{"formula": "CoGe3Si3W2", "sg": "I4mm, no. 107", "xc": "PET-OMat-S (machine-learned potential)", "shear modulus (Hill average) [GPa]": 71.99, "Young's modulus (Hill average) [GPa]": 189.9, "elastic constant C11 [GPa]": 274.5, "elastic constant C12 [GPa]": 127.7, "elastic constant C13 [GPa]": 100.2, "elastic constant C33 [GPa]": 374.2}
{"formula": "CaO2STi", "sg": "P4/mmm, no. 123", "xc": "MACE-MPA-0 (machine-learned potential)", "shear modulus (Hill average) [GPa]": 71.94, "Young's modulus (Hill average) [GPa]": 181.0, "elastic constant C11 [GPa]": 297.3, "elastic constant C12 [GPa]": 115.2, "elastic constant C13 [GPa]": 44.71, "elastic constant C33 [GPa]": 179.4}